{"formula": "SmPtSn", "sg": "P-62m", "xc": "r2SCAN", "mean Bader charge (Sm) [e]": 1.59, "mean Bader charge (Pt) [e]": -1.64, "mean Bader charge (Sn) [e]": 0.05}
{"formula": "V12W3Mo", "sg": "P4/mmm", "xc": "r2SCAN", "mean Bader charge (V) [e]": 0.39, "mean Bader charge (W) [e]": -1.24, "mean Bader charge (Mo) [e]": -0.92}
{"formula": "Al₃AuGe₂Sc₃", "sg": "P-62m, No. 189", "xc": "r2SCAN", "mean Bader charge (Sc) [e]": 1.49, "mean Bader charge (Au) [e]": -3.58, "mean Bader charge (Al) [e]": 1.34, "mean Bader charge (Ge) [e]": -2.45}
{"formula": "Sb₃Sn", "sg": "Pmm2, No. 25", "xc": "r²SCAN+rVV10", "mean Bader charge (Sn) [e]": 0.34, "mean Bader charge (Sb) [e]": -0.11}
{"formula": "Ca₂Pd₄Sb₃Zn", "sg": "P-4m2, No. 115", "xc": "r2SCAN", "mean Bader charge (Ca) [e]": 1.46, "mean Bader charge (Pd) [e]": -0.73, "mean Bader charge (Zn) [e]": 0.30, "mean Bader charge (Sb) [e]": -0.10}
{"formula": "LiO₆TaTe", "sg": "R3, No. 146", "xc": "r2SCAN", "mean Bader charge (Li) [e]": 0.91, "mean Bader charge (Ta) [e]": 3.09, "mean Bader charge (Te) [e]": 3.58, "mean Bader charge (O) [e]": -1.26}
{"formula": "Rb2PaNpTe4", "sg": "P2/m", "xc": "r²SCAN+rVV10", "mean Bader charge (Rb) [e]": 0.77, "mean Bader charge (Pa) [e]": 1.79, "mean Bader charge (Np) [e]": 1.62, "mean Bader charge (Te) [e]": -1.24}
{"formula": "Cu₂F₉Ni", "sg": "C2, No. 5", "xc": "r²SCAN+U", "mean Bader charge (Cu) [e]": 1.83, "mean Bader charge (Ni) [e]": 1.95, "mean Bader charge (F) [e]": -0.62}
{"formula": "PtRu₄Y₅", "sg": "P4/mmm, No. 123", "xc": "r2SCAN", "mean Bader charge (Y) [e]": 1.55, "mean Bader charge (Ru) [e]": -1.53, "mean Bader charge (Pt) [e]": -1.62}
{"formula": "K2NaRhH6", "sg": "P-3m1", "xc": "r2SCAN", "mean Bader charge (K) [e]": 0.82, "mean Bader charge (Na) [e]": 0.83, "mean Bader charge (Rh) [e]": 0.12, "mean Bader charge (H) [e]": -0.43}
{"formula": "CdGdKTe₃", "sg": "Cmcm, No. 63", "xc": "r²SCAN+rVV10", "mean Bader charge (K) [e]": 0.82, "mean Bader charge (Gd) [e]": 1.76, "mean Bader charge (Cd) [e]": 0.45, "mean Bader charge (Te) [e]": -1.01}
{"formula": "RbSnPSe4", "sg": "P21/m", "xc": "r²SCAN+rVV10", "mean Bader charge (Rb) [e]": 0.82, "mean Bader charge (Sn) [e]": 1.02, "mean Bader charge (P) [e]": 0.55, "mean Bader charge (Se) [e]": -0.60}